RPA@r2SCAN gives LiTiRhSn (F-43m) (remark: doubtful: it includes the strain energy of another functional's geometry) an E_f of -0.7 eV/atom.